First-principles data

formula & space group & theory & remark & highest zone-center phonon [cm⁻¹] \\
\hline
GaAgRuTi & I-4m2, tetragonal & PBEsol & without LO-TO splitting & 280 \\
Ru2RhPt & I4/mmm & PBEsol & without LO-TO splitting & 224 \\